compound, symmetry, case, theory, remark, result
MoNb, No. 65, -, TPSS, doubtful: it includes the strain energy of another functional's geometry, energy relative to the P2/m structure -12.93 meV/atom
HfSnO4, Cmmm, -0.8% biaxial strain in the (100) plane, DFT-PBE, -, volume 12.5 Å³ per atom